DFT (PBE) predicts that 2H-SiC [P63mc] has a total energy with respect to the R3m structure of 3.29 meV/atom.